DFT results

Crystal, Symmetry, Case, Method, Length of lattice vector a [Å], b-axis length [Å], Lattice parameter c [Å], Mean dopant–neighbour distance over the 12 closest atoms [Å], Atomic volume change ΔΩ/Ω_0 [%]
Sc-Rh-Ga compound Sc2RhGa8, Cmmm, "Hf dopant on a Sc site (Hf_Sc), substitution level 1/6", r2SCAN, 5.853, 5.876, 10.73, 2.894, -0.201